Simulation summary

Calculations on ZnPtSc (space group Cmcm) with DFT-HSE06 yield a density of states within about 0.4 eV of the Fermi level of 0.381 states/eV per atom.

Calculations on Mo3WTa (space group I4mm) with MS0 yield a density of states within about 0.4 eV of the Fermi level of 0.424 states/eV per atom.

With r2SCAN-L, we obtain for AlPd4Ag2 (space group P1) a density of states within about 0.4 eV of the Fermi level of 0.417 states/eV per atom.

Calculations on neutral v_Hf in ordered Hf0.75Zr0.25C (space group Pm-3m) (32-atom simulation cell) with DFT-HSE06 (remark: doubtful: the cell's symmetry or starting geometry may have kept it from a lower structure) yield a density of states within about 0.4 eV of the Fermi level of 0.198 states/eV per atom.

Calculations on Cu4Au4Ge (space group I4/mmm) with optB88-vdW yield a density of states within about 0.4 eV of the Fermi level of 0.308 states/eV per atom.

With DFT-r2SCAN, we obtain for Sc_Ca in ordered Ba0.5Sr0.25Ca0.25 (space group F-43m) (1 in every 8 substituted) a density of states within about 0.4 eV of the Fermi level of 1.415 states/eV per atom.

Calculations on Y8CP3Se3 (space group R-3m) with DFT-PBEsol yield a density of states within about 0.4 eV of the Fermi level of 0.488 states/eV per atom.

Calculations on neutral v_Hf (site 5 of 6) in NbHf6C4N3 (space group Cm) (42-atom simulation cell) with DFT-PBEsol yield a density of states within about 0.4 eV of the Fermi level of 0.225 states/eV per atom.

With DFT-HSE06, we obtain for neutral v_Ag (site 2 of 2) in InCuAg2S4 (space group I-4) (32-atom simulation cell) a density of states within about 0.4 eV of the Fermi level of 0.589 states/eV per atom.

With DFT-r2SCAN, we obtain for As substituting for Ge (6-fold site) in Ni3Ge2 (space group P2/c) (1 in 12) a density of states within about 0.4 eV of the Fermi level of 0.489 states/eV per atom.

With r2SCAN+SOC, we obtain for Sn_Ge in β-MoGe2 (space group I4/mmm) (1 in every 18 substituted) a density of states within about 0.4 eV of the Fermi level of 0.204 states/eV per atom.

Calculations on CoNi2Cu3Al6 (space group Cmmm) with DFT-r2SCAN yield a density of states within about 0.4 eV of the Fermi level of 0.273 states/eV per atom, a spin polarisation near the Fermi level of -10.85 % and a largest spin moment on one atom of 0.894 μB.

Calculations on neutral Va_V (8-fold site) in V5P3N (space group P63/mcm) (36-atom simulation cell) with DFT-HSE06 yield a density of states within about 0.4 eV of the Fermi level of 0.554 states/eV per atom.

Calculations on neutral v_Ag (6-fold site) in Ag16Ca6N (space group Im-3m) (46-atom simulation cell) with DFT-HSE06 yield a density of states within about 0.4 eV of the Fermi level of 0.311 states/eV per atom.

Calculations on Cl_Te (site 1 of 5) in ZrHf3Se3Te5 (space group P3m1) (1 in every 20 substituted) with optB88-vdW yield a density of states within about 0.4 eV of the Fermi level of 0.267 states/eV per atom.

Calculations on neutral C_i in CrTa5C6 (space group P-1) (36-atom simulation cell) with DFT-r2SCAN yield a density of states within about 0.4 eV of the Fermi level of 0.282 states/eV per atom, a spin polarisation near the Fermi level of 4.48 %, a net spin moment of the cell of 6.837 μB and a largest spin moment on one atom of 2.395 μB.

With DFT-PBEsol, we obtain for Si_Sn in SnPt6Zr (space group P4/mmm) (1 in every 4 substituted) a density of states within about 0.4 eV of the Fermi level of 0.319 states/eV per atom.

Calculations on Ni3CuPdSc (space group R3m) with DFT-PBEsol yield a density of states within about 0.4 eV of the Fermi level of 1.182 states/eV per atom and an energy of mixing from ScPdNi4 and ScPdCu4 in the F-43m structure of 3.617 meV/atom.

Calculations on neutral In_Pd in In2Cu2PdPtZr2 (space group P-4m2) (32-atom simulation cell) with HSE12 yield a density of states within about 0.4 eV of the Fermi level of 0.183 states/eV per atom.

With DFT (LDA), we obtain for Sn substituting for Si (site 3 of 3) in Y2Ir3PtSi4 (space group C222) (1 in 12) a density of states within about 0.4 eV of the Fermi level of 0.472 states/eV per atom.

With DFT-r2SCAN, we obtain for Ru_Pd in 1T-PdTe2 (1 in every 9 substituted) a density of states within about 0.4 eV of the Fermi level of 0.426 states/eV per atom.

Calculations on neutral v_Pt (5-fold site) in InPt3Sr2Ge4 (space group P-4m2) (30-atom simulation cell) with r2SCAN+SOC yield a density of states within about 0.4 eV of the Fermi level of 0.393 states/eV per atom.

With r2SCAN+SOC, we obtain for NbHf4CN4 (space group R3m) a density of states within about 0.4 eV of the Fermi level of 0.315 states/eV per atom.

With DFT-HSE06, we obtain for Ta_Zr in IrTi3Zr2 (space group R-3m) (1 in every 8 substituted) a density of states within about 0.4 eV of the Fermi level of 0.872 states/eV per atom.